| Compound | Symmetry | System | Functional | Result | observed |
|---|---|---|---|---|---|
| B2 InRh | - | - | DFT-PBEsol | DOS within ~0.4 eV of EF 0.504 states/eV per atom | - |
| AgDySb₂ | P4/nmm, tetragonal | - | DFT-PBEsol | DOS within ~0.2 eV of EF 1.972 states/eV per atom; spin polarization P close to the Fermi level -83.64 %; maximum site-projected spin moment 4.689 Bohr magnetons | - |
| In₃MgSr₄ | R3̄m, rhombohedral | - | PET-OMat-S (machine-learned potential) | GH 12.66 GPa; Hill Young's modulus EH 32.57 GPa; elastic constant C11 52.50 GPa; elastic constant C12 15.24 GPa; elastic constant C13 8.10 GPa; elastic constant C33 60.51 GPa | - |
| Co₄LaB | P6/mmm, hexagonal | Ca substitutional on La (20-fold site), 1-in-6 replacement | DFT-r2SCAN | DOS within ~0.4 eV of EF 0.810 states/eV per atom; spin polarization P close to the Fermi level -54.51 %; net spin magnetization integrated over the cell 25.64 Bohr magnetons; maximum site-projected spin moment 1.957 Bohr magnetons | - |
| Mg₃S₂Se | Cc, monoclinic | - | DFT-HSE06 | shortest interatomic distance 2.451 Å | - |
| Ti₆CN | P3̄1c, trigonal | neutral C vacancy defect, 48-atom supercell, referenced to the pure elements | SevenNet-0 (machine-learned potential) | E_f 2.19 eV | - |
| ZnPo | F-43m | (110) surface, 20.0 Å film | HISS | CBM depth below vacuum 4.06 eV | - |
| Gd₂Si₂O₇ | P2₁/c, monoclinic | neutral O vacancy defect (site 4 of 4), 44-atom supercell, referenced to the pure elements | DFT-r2SCAN | E_f 6.31 eV | - |
| C49 TiSi₂ (110) | - | 17.0 Å thick film | DFT (LDA) | workfunction 3.39 eV | TiSi2 (Fddd): work function 4 eV |
| NbK₂FrO₄ (100) | I4̄2m, tetragonal | 16.2 Å thick film | DFT-HSE06 | γ_surf 0.33 J/m² | - |
| HfCo₂Si₂ | I4/mmm, tetragonal | - | DFT-r2SCAN | DOS within ~0.4 eV of EF 0.473 states/eV per atom | - |
| Pd₂ScY (110) | Fm3̄m, cubic | 7.1 Å thick film | DFT-r2SCAN | γ_surf 1.15 J/m² | - |